Simulation summary

With DFT-r2SCAN, we obtain for the TaFeRu2(211) surface (Fm-3m) a γ_surf of 3.04 J m-2.